[r2SCAN meta-GGA] Sc5Ti3N8 (R-3m), In substituting for Sc (site 3 of 3), 1 in 10: substitutional energy = 5.64 eV
[r²SCAN+rVV10] Zr3S3Se2Te (P3m1), Ta substituting for Zr (next to 6 S), 1 in 12: substitutional energy = 2.55 eV
[r2SCAN meta-GGA] Ca-Au-Ga-Sn compound Ca₂Au₄Ga₃Sn (C222), copper atom occupying a gold lattice site (CuAu) (site 3 of 3), 1 out of 12: substitutional energy = 0.60 eV
[r²SCAN+D3(BJ)-ATM] zirconium tin platinum sulfide (ZrSnPtS₆) (P3m1), tantalum atom occupying a zirconium lattice site (TaZr), 1 out of 4: substitutional energy = 2.03 eV